Experiment gives TiN (face-centred cubic, Fm-3m) a formation enthalpy of -80.5 kcal/mol. Calculations on titanium nitride [P-62m] with r2SCAN meta-GGA yield an energy of formation of -1.5 eV per atom.